Calculated properties

GFN1-xTB (tight binding) run on Mo3WS8, sheet (remark: doubtful: the cell and its end members may not have kept one structure) finished: E_mix (reference: MoS₂ and WS₂ sheets of the same type) = -3.985 meV atom⁻¹
PET-OMAD-S+D3(BJ) (machine-learned potential) run on MoW3S8, sheet (remark: doubtful: the cell and its end members may not have kept one structure) finished: E_mix (reference: MoS₂ and WS₂ sheets of the same type) = -2.556 meV atom⁻¹